Calculated properties

- ferroelectric orthorhombic HfO2, substitutional Zr impurity at the Hf site (ZrHf), minimum-energy configuration at every charge state: HSE06 (remark: the supercell may bias an open shell's anisotropy; not checked against measurements) (0/-1) charge transition level above the VBM at -1.5% hydrostatic volume change 5.732 eV, (0/-1) charge transition level above the VBM at +1.5% hydrostatic volume change 5.615 eV, Fermi level above E_V at which the stable charge state changes between 0 and -1, with -2% biaxial strain in the (001) plane 5.744 eV, Fermi level above E_V at which the stable charge state changes between 0 and -1, with +2% biaxial strain in the (001) plane 5.590 eV, ε(0/-1) − E_VBM under [100] uniaxial stress at -1% strain 5.652 eV, ε(0/-1) − E_VBM under [100] uniaxial stress at +1% strain 5.685 eV
- 4H-CSi, Cl–O complex (Cl_C–O_i), minimum-energy configuration at every charge state: HSE06 (remark: not checked against measurements) (+1/0) charge transition level above the VBM at -1.5% hydrostatic volume change 2.632 eV, (+1/0) charge transition level above the VBM at +1.5% hydrostatic volume change 2.606 eV, thermodynamic transition level (+1/0) relative to the valence band maximum, uniaxial stress along [100] giving +1% strain, energetically preferred orientation 2.582 eV
- diamond cubic Si in Fd-3m, C on Si's site next to a vacancy of Si, in its lowest form at each charge: HSE06 (remark: the spin is unsure) (+1/0) charge transition level above the VBM at -1.5% hydrostatic volume change 0.159 eV, (+1/0) charge transition level above the VBM at +1.5% hydrostatic volume change 0.265 eV, thermodynamic transition level +1/0 above the valence band edge for +2% biaxial strain on (001), in the most stable defect orientation 0.061 eV, thermodynamic transition level (+1/0) relative to the valence band maximum, uniaxial stress along [110] giving +1% strain, energetically preferred orientation 0.184 eV